DFT results

With DD-RSH-CAM with spin-orbit coupling, we obtain for Ba1 O3 Zn2 (#71) a theoretical difference between the lowest direct and fundamental band gaps (E_dir − Eg) in DD-RSH-CAM of 0.51 eV. With DD-RSH-CAM with spin-orbit coupling, we obtain for M'-YTaO₄ (#13) a theoretical difference between the lowest direct and fundamental band gaps (E_dir − Eg) in DD-RSH-CAM of 0.46 eV. With DD-RSH-CAM with spin-orbit coupling, we obtain for ordered MgSe₀.₅S₀.₅ (#115) a theoretical difference between the lowest direct and fundamental band gaps (E_dir − Eg) in DD-RSH-CAM of 0.00 eV. Calculations on ScGaO3 (C2/m) with DD-RSH-CAM with spin-orbit coupling yield a theoretical difference between the lowest direct and fundamental band gaps (E_dir − Eg) in DD-RSH-CAM of 0.00 eV. Calculations on HgZn3Te4 (Pmn21) with DD-RSH-CAM with spin-orbit coupling yield a theoretical difference between the lowest direct and fundamental band gaps (E_dir − Eg) in DD-RSH-CAM of 0.00 eV. Calculations on Bi2 Ga4 O9 (#55) with DD-RSH-CAM with spin-orbit coupling yield a theoretical difference between the lowest direct and fundamental band gaps (E_dir − Eg) in DD-RSH-CAM of 0.07 eV. Calculations on MgCd4Te5 (I-4m2) with DD-RSH-CAM with spin-orbit coupling yield a theoretical difference between the lowest direct and fundamental band gaps (E_dir − Eg) in DD-RSH-CAM of 0.00 eV. With DD-RSH-CAM with spin-orbit coupling, we obtain for As2 Ga2 Sr1 (#10) a theoretical difference between the lowest direct and fundamental band gaps (E_dir − Eg) in DD-RSH-CAM of 0.00 eV. With DD-RSH-CAM with spin-orbit coupling, we obtain for Al1 Ge1 Te1 (#166) a theoretical difference between the lowest direct and fundamental band gaps (E_dir − Eg) in DD-RSH-CAM of 0.00 eV. Calculations on Al1 O4 Ta1 (#12) with DD-RSH-CAM with spin-orbit coupling yield a theoretical difference between the lowest direct and fundamental band gaps (E_dir − Eg) in DD-RSH-CAM of 0.34 eV. Calculations on O6 Sb2 U1 (#12) with DD-RSH-CAM with spin-orbit coupling yield a theoretical difference between the lowest direct and fundamental band gaps (E_dir − Eg) in DD-RSH-CAM of 0.00 eV. Calculations on Ag2 Ge1 Hg1 S2 Te2 (#5) with DD-RSH-CAM with spin-orbit coupling yield a theoretical difference between the lowest direct and fundamental band gaps (E_dir − Eg) in DD-RSH-CAM of 0.03 eV.